[r2SCAN ΔSCF] TiN(001)/amorphous Al2O3/TiN(001) with an excess of 5.2 O atoms nm⁻², Al atom (bonded to 5 O at 1.76 to 2.00 Å; 2.2 Å from the defect's centre; 4.0 Å into the amorphous Al2O3 from the electrode's outer plane) at an O vacancy (3.9 Å into the amorphous Al2O3 from the electrode's outer plane) in a stack (remark: atoms' shifts narrowly missed their lab check; one small model of the interface; the stack has a lower, rebuilt form; the oxide's binding energies are probably too high): Al 2p binding energy relative to the Fermi level, calibrated to one measured line = 74.49 eV
[LAK ΔSCF on r2SCAN geometries] W(110)/a-Al2O3/W(110), Al atom (bonded to 6 O at 1.82 to 2.19 Å; 3.3 Å into the amorphous Al2O3 from the electrode's outer plane) in a stack (remark: atoms' shifts narrowly missed their lab check; one small model of the interface; the stack has a lower, rebuilt form; the oxide's binding energies are probably too high): Al 2p binding energy relative to the Fermi level, calibrated to one measured line = 75.47 eV
[LAK ΔSCF on r2SCAN geometries] m-phase HfO2(001) contacted on both sides by Ti3AlC(001), mean line of the regular Al atoms inside the electrode in a stack (remark: one small model of the interface): Al 2p binding energy relative to the Fermi level, calibrated to one measured line = 72.11 eV
[PBEsol ΔSCF on r2SCAN geometries] amorphous Al2O3 between Ru(0001) electrodes, Al atom (bonded to 4 O at 1.74 to 1.90 Å and 1 Ru at 3.08 Å; 2.4 Å into the amorphous Al2O3 from the electrode's outer plane) in a stack (remark: atoms' shifts narrowly missed their lab check; one small model of the interface; the stack has a lower, rebuilt form; the oxide's binding energies are probably too high): Al 2p binding energy relative to the Fermi level, calibrated to one measured line = 74.05 eV